Simulation summary

In dangling bond (back-bonded to two P and one O) near the HfO2/In-terminated InP(001) interface, 0.9 Å into the InP from interface 2, the lower cation-terminated (001) face of InP against HfO2, total charge +1, reaction: In-H → bare In + H in a nearby bond
functional: HISS
remark: one path at one site in one model; an end point may not be fully relaxed; the path dips below its start; not checked against measurements
energy of the initial state relative to the neutral passivated site alone and a hole at the valence edge of InP: -0.07 eV